Simulation summary

Task: estimate the r2SCAN+rVV10 result for HNEt2 adsorbed on α-cristobalite SiO2(101) with 4.9 single silanols per nm² (coverage 0.61 per nm², intact) (remark: at best metastable, as a reacted form is lower in r2SCAN+rVV10).
Answer: shortest H···N hydrogen-bond distance (surface O-H donor) 1.58 Å and largest adsorption-induced change in C-N bond length 0.015 Å

Q: What does r2SCAN+rVV10 give for SiMe3(NHSiMe3) adsorbed on hydroxylated anatase TiO2(001), with 4.7 terminal OH per nm² (coverage 0.78 per nm², intact) (remark: the real surface's reconstruction is left out)?
A: The shortest H···N hydrogen-bond distance (surface O-H donor) is 1.64 Å, the largest adsorption-induced change in Si-N bond length is 0.042 Å, the largest adsorption-induced change in Si-C bond length is -0.014 Å and the largest adsorption-induced change in N-H bond length is 0.011 Å.

Task: estimate the r2SCAN+rVV10 result for MeOH adsorbed on β-Si3N4(0001) with 6.0 OH and 6.0 NH per nm² (molecular adsorbate, areal density 0.67 nm⁻²) (remark: the surface is metastable, as it has a lower form).
Answer: min. d(H···O), H-bond with surface O-H as the donor 1.72 Å, largest adsorption-induced change in O-H bond length 0.018 Å, largest adsorption-induced change in C-O bond length 0.015 Å and largest adsorption-induced change in C-H bond length -0.004 Å

Q: What does r2SCAN+rVV10 give for adsorbed HBr on the NH-terminated TiN(111) surface, with NH groups occupying all of the next N positions (molecular adsorbate, areal density 1.08 nm⁻²) (remark: an idealized termination; at best metastable, as a reacted form is lower in r2SCAN+rVV10)?
A: The shortest H-bond distance r(H···N), adsorbate Br-H donor is 2.35 Å and the largest adsorption-induced change in Br-H bond length is 0.030 Å.